{"formula": "In6P2As3Sb", "sg": "P2/m", "case": "neutral Sb-on-P antisite, 24-atom cell", "xc": "PBEsol", "density of states within about 0.4 eV of the Fermi level [states/eV per atom]": 0.454}
{"formula": "ZrNH", "sg": "F-43m", "xc": "r2SCAN", "computed smallest direct gap [eV]": 2.269}